Computed values

hexagonal WNb2Ta3C6 (P-62m) by r²SCAN+rVV10 (remark: doubtful: it includes the strain energy of another functional's geometry) -> energy of mixing from TaNbC2 and TaWC2 in the P-6m2 structure 19.53 meV/atom